Calculated properties

- InAlO3 (space group P63/mmc), at 4.5 GPa: PBEsol hole mass (harmonic mean over directions) 1.445 m_e
- ordered MgCdPBr0.5Cl0.5 (space group C2): PET-OMAD-S (machine-learned potential) (remark: without LO-TO splitting) top optical phonon 377 cm⁻¹